First-principles data

[r²SCAN molecular dynamics] Si (elemental silicon) [Fd3̄m, no. 227], recoiling Si atom, bonded to 4 Si, 144-atom cell at 0 K, kicked about 3° off [110], 37° from pointing at a bonded neighbour, on a line that passes 0.2 Å from the Si atom 3.8 Å ahead, one trajectory after a recoil of 14.3 eV: kinetic energy of the primary knock-on atom at 3.42 fs = 13.51 eV, kinetic energy of the primary knock-on atom at 5.78 fs = 12.11 eV, kinetic energy of the primary knock-on atom at 8.3 fs = 10.17 eV, kinetic energy of the primary knock-on atom at 11.06 fs = 8.30 eV, kinetic energy of the primary knock-on atom at 17.31 fs = 6.88 eV, kinetic energy of the primary knock-on atom at 25.85 fs = 5.25 eV
[r²SCAN molecular dynamics] SiC (carborundum) [F4̄3m, no. 216], recoiling C atom, bonded to 4 Si, 184-atom cell at 0 K, kicked along [-0.08 -1 -0.75], 33° from pointing at a bonded neighbour, on a line that passes 0.5 Å from the C atom 3.0 Å ahead, one trajectory after a recoil of 29.7 eV: kinetic energy of the primary knock-on atom at 2.58 fs = 25.08 eV, kinetic energy of the primary knock-on atom at 3.63 fs = 20.66 eV, kinetic energy of the primary knock-on atom at 4.73 fs = 16.51 eV, kinetic energy of the primary knock-on atom at 7.28 fs = 15.45 eV, kinetic energy of the primary knock-on atom at 10.84 fs = 13.24 eV, kinetic energy of the primary knock-on atom at 16.28 fs = 6.39 eV
[r²SCAN molecular dynamics] SiGe [F4̄3m, no. 216], recoiling Si atom, bonded to 4 Ge, 144-atom cell at 0 K, kicked along [0.34 0.92 -1], 49° from pointing at a bonded neighbour, on a line that passes 1.0 Å from the Si atom 3.8 Å ahead, one trajectory after a recoil of 10.9 eV: kinetic energy of the primary knock-on atom at 37.45 fs = 3.77 eV, kinetic energy of the primary knock-on atom at 55.83 fs = 1.52 eV, kinetic energy of the primary knock-on atom at 82.5 fs = 0.47 eV, kinetic energy of the primary knock-on atom at 122.25 fs = 0.44 eV, kinetic energy of the primary knock-on atom at 186.83 fs = 0.02 eV, kinetic energy of the primary knock-on atom at 276.26 fs = 0.03 eV